First-principles data

| Formula | Symmetry | Theory | Result |
|---|---|---|---|
| tetragonal Na2InAlS4 | I-4 | HSE06 hybrid DFT | calculated energy gap 3.77 eV |
| monoclinic C16H20N2O | C2 | r²SCAN+rVV10 | first-neighbor distance r(H–N) 1.01 angstrom; first-neighbor distance r(C–H) 1.08 angstrom; first-neighbor distance r(C–O) 1.24 angstrom; first-neighbor distance r(C–N) 1.34 angstrom; distance between nearest carbon atoms 1.38 angstrom |
| monoclinic K3CaPu2O6 | C2/m | r²SCAN+U | density of states at the Fermi energy 0.31 per eV per atom |
| orthorhombic Na2V3O5(PO4)2 | Pccn | r²SCAN+U | DOS effective mass md* of the conduction band 6.4 m_0; effective density of states in the conduction band at 300 K 4.1e+20 per cm³; energy distance to the next-lowest conduction band with the same spin orientation 0.00 eV; energy distance to the bottom of the conduction band of opposite spin 0.28 eV; mh* 34 m_0; mdh* 14 m_0 |